Calculated properties

crystal; space group; case; theory; remark; result
ordered Mg0.5Zn1.5SnO4; Imm2; Cu_Zn (6-fold site), 1 out of 6; DFT-PBEsol; -; "net spin moment of the cell 1 μB; largest spin moment on one atom 0.614 μB"
RhAlCl6; -; Ni_Rh in a sheet, 1 out of 4; r²SCAN+rVV10; -; "net spin moment of the cell 1 μB; largest spin moment on one atom 1.299 μB"
CdSnO3; Pnma; Au substituting for Cd, 1 in 8; DFT-PBEsol; -; "net spin moment of the cell 0.926 μB; largest spin moment on one atom 0.419 μB"
Li3SbS3 (lithium thioantimonate(III)); R-3; Si_Sb, 1 out of 4; DFT (LDA); -; "net spin moment of the cell 1 μB; largest spin moment on one atom 0.232 μB"
LiF2H; R-3m; S_F, 1 out of 16; DFT (LDA); -; "net spin moment of the cell 1 μB; largest spin moment on one atom 0.769 μB"
InSbSe3; -; Ti_In in a sheet, 1 out of 4; PBEsol+SOC; doubtful; "net spin moment of the cell 0.333 μB; largest spin moment on one atom 0.212 μB; largest orbital moment on one atom, in size 0.011 μB"
ordered GaP0.125As0.5Sb0.375; Cm; neutral Sb_Ga (site 5 of 8), supercell of 32 atoms; r²SCAN+D3(BJ)-ATM; -; "net spin moment of the cell 0.048 μB; largest spin moment on one atom 0.009 μB"
FeIn2Se4 (iron diindium tetraselenide); I-4; Cu_Fe, 1 out of 5; DFT-HSE06; -; "net spin moment of the cell 17 μB; largest spin moment on one atom 3.608 μB"
KCrS2O8; P-3; Se_S, 1 out of 6; WC; -; "net spin moment of the cell 9 μB; largest spin moment on one atom 2.697 μB"
Ag2GaAlO4; I-4; neutral Ag vacancy (site 2 of 2), 32-atom cell; DFT (LDA); doubtful; "net spin moment of the cell 0.008 μB; largest spin moment on one atom 0.002 μB"
ordered Cd0.4Hg0.2Zn0.4Se; R3m; P_Se (next to 3 Cd and 1 Zn), 1 out of 20; DFT-r2SCAN; doubtful: the moment doesn't fit the electron count, so bands are partly filled on this k-mesh; "net spin moment of the cell 0.556 μB; largest spin moment on one atom 0.186 μB"
Rb2MgMnF6; P4/mmm; neutral Mn_i, supercell of 30 atoms; r²SCAN+rVV10; not the ground state; "net spin moment of the cell 18 μB; largest spin moment on one atom 4.402 μB"